Calculated properties

Calculations on the calcium bismuth oxide CaBiO3 (No. 148) with r²SCAN yield an opaque-surface solar absorptance α_sol of 81 %, a luminous transmittance T_lum for a 10 nm thin film of 86 %, a hyperbolic spectral bandwidth Δ(ħω) of 0.48 eV and an interband ε_2 averaged over 800–2500 nm of 1.4.
With r2SCAN+rVV10, we obtain for the potassium thallium samarium iodide K2TlSmI6 (No. 146) an energy offset between the first and second valence bands of 0.34 eV.
With r²SCAN, we obtain for intermetallic AgAu2Zn2 (No. 127) a volume per atom of 17 Å^3/atom.
Calculations on intermetallic ScVFe (No. 74) with r²SCAN yield a ρλ along the worst axis of 25.9 ×10⁻¹⁶ Ω m² and a spin polarization of the current of 30 %.
With r²SCAN, we obtain for the strontium chromium nitride Sr5CrN5 (No. 12) an elastic constant C11 of 99.8 GPa, an elastic constant C12 of 32.5 GPa, an elastic constant C13 of 20.7 GPa, an elastic constant C22 of 109 GPa, an elastic constant C23 of 30.5 GPa and an elastic constant C33 of 73.5 GPa.
Calculations on intermetallic Hf2Pt9Au (No. 123) with r²SCAN yield a ρλ along the worst axis of 18.3 ×10⁻¹⁶ Ω m².
Calculations on ZrAgKTeSe2 (No. 11) with r2SCAN+rVV10 yield a density of states at the Fermi level with spin-orbit coupling of 0.03 per eV per atom.
Calculations on the calcium lead manganese selenide CaPbMnSe3 (No. 63) with r2SCAN+rVV10 yield an EFG tensor eigenvalue V_zz for Ca of 0.55 ×10²¹ V/m², a η_Q(Ca) of 0.12, a Ca quadrupolar coupling constant C_Q (absolute value) of 0.540 MHz, a Ca NQR frequency ν_NQR (highest line) of 0.116 MHz, an EFG tensor eigenvalue V_zz for Pb of -9.35 ×10²¹ V/m² and a η_Q(Pb) of 0.45.
With r2SCAN+rVV10, we obtain for α-SnSe (No. 62) an elastic constant C44 of 35.8 GPa, an elastic constant C55 of 21.3 GPa and an elastic constant C66 of 18.7 GPa.
Calculations on the strontium calcium iridium silicide SrCaIr2Si2 (No. 99) with r²SCAN yield an ε_2^inter(0.5 eV) of 18, an ε_2^inter(0.75 eV) of 11, an ε_2^inter(1 eV) of 11, an ε_2^inter(1.25 eV) of 13, an ε_2^inter(1.5 eV) of 13 and an ε_2^inter(2 eV) of 12.
Calculations on C4H3N3O (No. 33) with HSE06 yield a calculated bandgap energy of 4.4 eV.
Calculations on TaO(PO4) (P4/n) with r²SCAN yield an effective mass of electrons of 1.90 m₀.
Calculations on Ba2Au3ZnSn4 (P-4m2) with r²SCAN yield a CIELAB lightness L* of 76, a redness (a*) of 2, a b* value of -1 and a CIELAB chroma of 2.
Calculations on the lithium calcium protactinium fluoride Li2CaPaF8 (No. 82) with r²SCAN yield a net spin moment of 0.1 μ_B/atom.
With r2SCAN+U, we obtain for the cesium uranium bromide CsUBr6 (No. 166) a distance to the convex hull of 25 meV atom⁻¹ and a ρ_calc of 4.13 g/cm³.
With r²SCAN, we obtain for Zr2Nb2Pt (I4/mmm) a calculated SOC-corrected band gap of 0.00 eV.